According to r²SCAN, V2Cu (P21/m) has a volume of 13 Å³ per atom.
According to SevenNet-0 (machine-learned potential), Ta2V4CN2 (No. 5) has a volume of 12 Å³ per atom.